DFT results

Crystal  Symmetry  System  lab value  Theory  Remark  Result
boron nitride  No. 187  neutral boron interstitial, supercell of 48 atoms, under nitrogen-rich conditions  -  DFT (LDA)  doubtful: it includes the strain energy of another functional's geometry  formation energy 9.1 eV
AlScGa$_{6}$In$_{4}$N$_{12}$  No. 8  -  -  GFN1-xTB (tight binding)  -  bulk modulus 91 GPa
trigermanium tetranitride  No. 159  neutral hydrogen interstitial defect, supercell of 28 atoms, under nitrogen-rich conditions  -  DFT-PBE  doubtful: it includes the strain energy of another functional's geometry  formation energy 1.5 eV
LiAg2Cd  Fm-3m  -  -  DFT-PBE  -  density of states within about 0.4 eV of the Fermi level 0.299 states/eV per atom
CoPdGe2  Pmn21  (100) surface, 10.2 Å film  -  DFT-PBEsol  -  work function 4.6 eV
CoNiB$_{2}$  No. 11  -  -  DFT-r2SCAN  -  shortest distance between two atoms 1.807 Å
B1 magnesium monoxide  -  -  band gap 7.8 eV (direct)  PW91  -  computed band gap 4.5 eV
Ti4Ge3Si5  C2  Al substituting for Ge (site 2 of 3), 1 in 9  -  DFT (LDA)  doubtful: it includes the strain energy of another functional's geometry  substitution energy 0.1 eV